Calculated properties

In4O4SeS (space group P-6m2), +0.5% (0001) biaxial strain
functional: PBEsol
volume: 15.2 Å³ per atom